Calculated properties

Compound  Space group  Case  Method  Remark  Total magnetic moment per atom [μB per atom]
TmCsS₂  R3̄m  (0001) plane strained biaxially by -1%  GGA-PBEsol  -  0.5
L12 GaFe₃  -  [110] axis strained uniaxially by -1%  HSE  -  2.0
Pd₆CrY  P4/mmm  -  GGA-PBEsol  not the ground state  0.3
VPd₂LiO₄  P4/nmm  -  PBE+U  -  0.2